Task: estimate the r2SCAN ΔSCF on r2SCAN+rVV10 geometries result for an O atom (bonded to Mo, and to Si of the surface) of intact adsorbed MoO2Cl2 on F/Si(100)-(2×1) (1 ML, one F per dimer atom) (θ = 0.85 nm⁻²) (remark: its lab check passed, but had no case like this; a bond of the surface opens; less sure, as electrons probably drifted into a level that the hole pulls down).
Answer: BE(O 1s) relative to E_vac of the surface prior to adsorption (single-line experimental calibration) 536.84 eV

Q: What does ωB97X-D3(BJ) give for the transition state of the gas-phase protolysis Ru(EtCp)2 + HI → Ru(EtCp)I + EtCpH (singlet path; EtCpH: 1-ethylcyclopentadiene)?
A: The magnitude of the imaginary wavenumber is 301 1/cm and the Hirshfeld partial charge summed over the first reactant's atoms is 0.55 e.

Task: estimate the r2SCAN+rVV10 result for O-deficient, N-doped monoclinic ZrO2 (P21/c), 3.12% of anion sites holding N and 1.56% of O sites empty for charge neutrality (pseudomorphic to the polar phase's (111) plane biaxially strained by 0%, adopting its own minimum-energy orientation, Zr32O61N2 cell) (remark: not checked against measurements; the monoclinic phase is strongly distorted).
Answer: mean static relative permittivity at constant strain 27.2, εr,⊥ (static, clamped), long axis ~55° and twofold axis ~55° to the film's normal, normal within its acute angle 25.4, ⟨ε∞⟩ 4.97, smallest principal static relative permittivity, strain-clamped 18.0, intermediate principal static dielectric constant at constant strain 26.3 and largest principal static dielectric constant at fixed strain 37.4

Q: What does r2SCAN+rVV10 give for the band of the wag of NH2 bonded to two Si (one mode per cell) at the reacting site after the step N-MoCl4* + NH3 → N-MoCl3(NH2)* + HCl (earlier: MoCl5 binds at N-H and loses Cl as HCl; one surface proton had also moved) on β-Si3N4(0001) with 6.0 NH2/nm² and 6.0 NH/nm² (1.5 nm² surface cell) (remark: such values missed their lab check in r2SCAN+rVV10; the product may have lower forms)?
A: The harmonic frequency ω is 1256 1/cm and the harmonic frequency with H replaced by D is 972 1/cm.

Task: estimate the RPBE result for near-interface regular Zn–O bond, a-SiO2 on a-InGaZnO4 (0.6 Å into the amorphous SiO2 from interface 1, total charge 0, reaction: among the atoms of Zn-O + NH3, a step that breaks In-O, In-O, Zn-O, Zn-O, Zn-O, Si-N and N-H and forms In-O, Zn-N, Zn-O, Zn-N and O-H) (remark: one path at one site in one model; a more direct path may be much lower; may include a change elsewhere in the stack; not checked against measurements).
Answer: apparent activation energy relative to the separated neutral site and gas-phase NH3 4.45 eV

Q: What does DD-r2SCAN give for the point defect Ti_Hf in ferroelectric orthorhombic hafnium(IV) oxide (total spin moment of 1 μB in the -1 charge state and 2 μB in the -2 charge state)?
A: The mass-weighted structural difference ΔQ = (Σ mi ΔR_i²)^½ between charge states -1 and -2 is 1.47 amu^½ Å and the max. atomic displacement, -1/-2 is 0.12 Å.

Q: What does optB88-vdW//rev-vdW-DF2 give for the reaction Si2H6* → 2 SiH3* on Mo/Si-terminated tetragonal MoSi2(110) (remark: not checked against measurements; an adsorbate has partly split)?
A: The reaction energy with each species adsorbed separately is -0.08 eV.

Task: estimate the r²SCAN result for tetragonal AuPb3 in I-42m (r2SCAN-optimized geometry).
Answer: ballistic-limit conductance per cross-sectional area, current crossing the (001) plane 0.438 ×10¹⁵ S/m², ballistic-limit conductance per cross-sectional area, current crossing the (100) plane 0.315 ×10¹⁵ S/m², ballistic-limit conductance per cross-sectional area, current crossing the (110) plane 0.312 ×10¹⁵ S/m², ballistic-limit conductance per cross-sectional area, current crossing the (101) plane 0.423 ×10¹⁵ S/m² and ballistic-limit conductance per cross-sectional area, current crossing the (111) plane 0.409 ×10¹⁵ S/m²

Task: estimate the scalar-relativistic r2SCAN result for the iron–bismuth neutral-atom pair in isolation (lowest-lying electronic state obtained).
Answer: energy of the next electron configuration found above the lowest at 0.35 Å separation 0.76 eV, energy of the next electron configuration found above the lowest at 0.4 Å separation 0.09 eV, energy of the next electron configuration found above the lowest at 0.7 Å separation 0.24 eV, energy of the next electron configuration found above the lowest at 0.9 Å separation 0.02 eV, energy of the next electron configuration found above the lowest at 1 Å separation 0.79 eV and energy of the next electron configuration found above the lowest at 1.1 Å separation 0.86 eV

Q: What does HSE give for the N_C–V_C complex in 3C-carborundum in F-43m (3C polytype, charge 0, spin 1/2, about Cs symmetry, nucleus: C with 4 Si at 1.87 to 2.02 Å, 3.43 Å from the atom with the most spin, mean of 2 alike)?
A: The ¹³C hyperfine tensor eigenvalue with the smallest absolute value is 36.5 MHz, the middle principal component of the carbon-13 HFC tensor (ordered by magnitude) is 36.8 MHz, the largest-magnitude principal value of the ¹³C hyperfine tensor is 50.9 MHz and the core-polarization contribution to the ¹³C isotropic hyperfine coupling constant is -4.56 MHz.

Task: estimate the PBEsol ΔSCF on HSE06 geometries result for a Ge atom (bonded to 3 O at 1.72 to 1.95 Å and 1 Ge at 2.44 Å; 0.0 Å from the defect's centre; 0.2 Å into the amorphous GeO2 from the interface) at a Ge dangling bond (backed by two O and one Ge) (charge +1; 0.2 Å into the amorphous GeO2 from the interface) in a stack of (001)Ge/GeO2 structure (model no. 2) (remark: atoms' shifts narrowly missed their lab check; one small model of the interface).
Answer: defect-induced shift in the Ge 2p binding energy of the same atom 0.86 eV, initial-state part of the defect-induced Ge 2p BE shift (same atom, with vs. without the defect) 0.93 eV and contribution of final-state screening to the germanium 2p XPS shift compared with the same atom without the defect -0.07 eV

Q: What does HSE06 on r2SCAN geometries give for a Ga atom (bonded to 4 O; 3.66 Å from the defect) at interstitial H (charge -1; as a hydroxyl; nearest metals Zn at 2.4 Å, Zn at 2.5 Å, Ga at 2.5 Å, Ga at 2.5 Å and In at 2.8 Å) in amorphous InGaZnO4 (remark: such values missed their lab check; a learned potential made the glass; metals trap two of the electrons, and in HSE06 such forms are almost never as stable as charge +1)?
A: The ⁷¹Ga quadrupolar coupling constant C_Q is -13.8 MHz.